DFT results

Compound	Symmetry	System	Theory	Remark	Result
HfO$_{2}$ (hafnium oxide)	Pca2$_{1}$	zirconium–titanium defect pair (Zr$_\text{Hf}$–Ti$_\text{Hf}$), charge -1, spin 1/2, about C1 symmetry, nucleus: Zr with 7 O at 2.04 to 2.30 Å, part of the defect, 3.73 Å from the atom with the most spin	HSE06	the electron may be partly the host's own	net spin on the atom (in its Voronoi cell) 0.004 electrons; net d spin on the atom (in its PAW sphere) 0.003 electrons
diamond-cubic Ge	-	chromium on a lattice site (Cr$_\text{Ge}$), at the measured lattice, charge -1, spin 3/2, about C3v symmetry, nucleus: Cr with 4 Ge at 2.45 to 2.46 Å, part of the defect and with the most spin	DD-PBE0 on HSE06 geometries	may be spin-contaminated; sensitive to the k-mesh	net spin on the atom (in its Voronoi cell) 3.413 electrons